Simulation summary

[PBEsol on HSE06 geometries] 4H-SiC (space group P63mc), B on Si's site next to Mg on Si's site, 4H polytype, charge -2, spin 1/2, on the quasi-cubic site of Si and the quasi-cubic site of Si, about C1 symmetry, nucleus: C with 4 Si at 1.87 to 1.90 Å, 2.88 Å from the atom with the most spin: isotropic ¹³C hyperfine coupling constant = 9.49 MHz, anisotropic ¹³C HFC A_aniso (A∥ = A_iso + 2A_aniso) = 6.79 MHz, Voronoi atomic spin population ρ = 0.060 electrons